{"formula": "Na3Co2MnO6", "sg": "C2/m, no. 12", "xc": "r²SCAN+U", "hull distance [meV atom⁻¹]": 39, "mass density [g/cc]": 4.78}
{"formula": "TaMnRuSn", "sg": "F-43m, no. 216", "xc": "r²SCAN", "ΔEf [eV/atom]": -0.17}
{"formula": "BiMnSe2I", "sg": "C2/m, no. 12", "xc": "r²SCAN+rVV10", "elastic stiffness C44 [GPa]": 21.4, "elastic stiffness C55 [GPa]": 23.1, "elastic stiffness C66 [GPa]": 32.3, "elastic stiffness C15 [GPa]": 6.4, "elastic stiffness C25 [GPa]": 5.6, "elastic stiffness C35 [GPa]": -4.2}
{"formula": "Y2FeNi3Ge4", "sg": "P-4m2, no. 115", "xc": "r²SCAN", "4d-projected local density of states at the Fermi level per eV per yttrium atom": 0.44, "3d-projected local density of states at the Fermi level per eV per iron atom": 0.81, "3d-projected local density of states at the Fermi level per eV per nickel atom": 0.37, "4s-projected local density of states at the Fermi level per eV per germanium atom": 0.023, "4p-projected local density of states at the Fermi level per eV per germanium atom": 0.23}
{"formula": "Ti4CoNi3", "sg": "Pmma, no. 51", "xc": "r²SCAN", "⟨q_Bader⟩(Ti) [e]": 1.30, "⟨q_Bader⟩(Co) [e]": -1.26, "⟨q_Bader⟩(Ni) [e]": -1.32}
{"formula": "PtAg5", "sg": "P4/mmm", "xc": "r²SCAN", "K0 [GPa]": 122}
{"formula": "Ca3PdZn3", "sg": "C2/m, no. 12", "xc": "r²SCAN", "NN Zn–Zn separation [Å]": 2.53, "closest Pd–Zn contact distance [Å]": 2.56, "closest Ca–Zn contact distance [Å]": 3.05}
{"formula": "Cd2Co3O8", "sg": "P-1, no. 2", "xc": "r²SCAN+U", "electron mass 2° off the a-axis [m0]": 2.9, "conduction-band effective mass 7° off the ac-plane normal [m0]": 9.0, "conduction-band effective mass at 19° from the c axis [m0]": 11}